Ru (0001), bare, reaction Ru(PhEt)(Et-chd) → Ru(PhEt)* + Et-chd* (Ru(PhEt)(Et-chd) = (1-ethyl-1,4-cyclohexadiene)(ethylbenzene)ruthenium) at a full inhibitor layer of 3-hexyne (bound by hexyne → C6H9* + ½ H2; 3.2 per nm²), less one molecule per cell,, A = 1.57 nm² per cell | optB88-vdW//r2SCAN+rVV10 (remark: not checked against measurements; from a constrained structure, not a true saddle) | saddle-point energy relative to the isolated reactants 4.04 eV | activation energy Ea referenced to the adsorbed state 4.89 eV | ETS(inhibited) − ETS(uninhibited), each at its best site 5.85 eV
methylated amorphous SiO₂ as a model for SiOCH, with 2.8 Si–CH₃ nm⁻² and 1.4 OH nm⁻², reaction O-H* + HfCl4 → O-HfCl3* + HCl at a full inhibitor layer of bis(dimethylamino)dimethylsilane (bound by SiMe2(NMe2)2 + H* → SiC4H12N* + C2H7N; 0.7 per nm²), A = 1.45 nm² per cell | optB88-vdW//r2SCAN+rVV10 (remark: not checked against measurements; one patch of a glass that a learned potential made; the slab may have a lower form) | saddle-point energy relative to the isolated reactants 0.06 eV | activation energy Ea referenced to the adsorbed state 0.72 eV | ETS(inhibited) − ETS(uninhibited), each at its best site 0.45 eV | final-state energy with products adsorbed, relative to reactants at infinite separation -0.26 eV | E(separated products) − E(separated reactants) 0.12 eV
OH-terminated amorphous Al₂O₃ (7.2 OH nm⁻²), reaction O-H* + AlMe2(OiPr) → O-AlMe(OiPr)* + CH4 (AlMe2(OiPr) = isopropoxodimethylaluminium) at a full inhibitor layer of acetic acid (bound by AcOH + OH* → C2H3O2* + H2O; 5.4 per nm²), less one molecule per cell,, A = 1.11 nm² per cell | HSE06-D3(BJ)//r2SCAN+rVV10 (remark: not checked against measurements; one patch of a glass that a learned potential made; the reference layer relaxed to a lower form; the slab has a lower form) | saddle-point energy relative to the isolated reactants -0.05 eV | activation energy Ea referenced to the adsorbed state 1.57 eV | ETS(inhibited) − ETS(uninhibited), each at its best site 1.84 eV | final-state energy with products adsorbed, relative to reactants at infinite separation -0.68 eV | E(separated products) − E(separated reactants) -0.92 eV
amorphous Si3N4 with 4.3 NH2 and 4.3 NH per nm², reaction N-H* + Hf(OtBu)4 → N-Hf(OtBu)3* + tBuOH (Hf(OtBu)4 = tetrakis(tert-butoxo)hafnium) at a full inhibitor layer of acetic acid (bound by AcOH + NH2* → C2H3O2* + NH3; 4.3 per nm²), less one molecule per cell,, 1.16 nm² cell | ωB97M-V//r2SCAN+rVV10 (remark: not checked against measurements; its edge-sharing tetrahedra may be unusually reactive; one patch of a glass that a learned potential made; the slab has a lower form) | saddle-point energy relative to the isolated reactants 0.60 eV | ETS(inhibited) − ETS(uninhibited), each at its best site 1.68 eV | final-state energy with products adsorbed, relative to reactants at infinite separation 0.37 eV | E(separated products) − E(separated reactants) 0.40 eV
W (110), bare, reaction MoCl5 → MoCl4* + Cl* at a full inhibitor layer of thiophene (bound by thiophene → C4H4S*; 2.7 per nm²), A = 1.48 nm² per cell | rev-vdW-DF2//r2SCAN+rVV10 (remark: not checked against measurements; from a constrained structure, not a true saddle) | saddle-point energy relative to the isolated reactants -0.85 eV | ETS(inhibited) − ETS(uninhibited), each at its best site 5.28 eV
clean (100) surface of TiN, reaction RuO4 → RuO3* + O* at a full inhibitor layer of HCOOH (bound by HCOOH → CHO2* + ½ H2; 5.6 per nm²), A = 1.78 nm² per cell | rev-vdW-DF2//r2SCAN+rVV10 (remark: not checked against measurements; its electronic state is in doubt) | saddle-point energy relative to the isolated reactants 0.28 eV | ETS(inhibited) − ETS(uninhibited), each at its best site 5.89 eV
OH-terminated amorphous HfO₂ (6.7 OH nm⁻²), reaction [C2H3O2]* + Hf(OtBu)4 → OtBu* + [C2H3O2]Hf(OtBu)3* (Hf(OtBu)4 = tetrakis(tert-butoxo)hafnium) at a full inhibitor layer of acetic acid (bound by AcOH + OH* → C2H3O2* + H2O; 6.7 per nm²), less one molecule per cell,, A = 1.19 nm² per cell | optB88-vdW//r2SCAN+rVV10 (remark: not checked against measurements; from a constrained structure, not a true saddle; one patch of a glass that a learned potential made; other bonds change too) | saddle-point energy relative to the isolated reactants 0.35 eV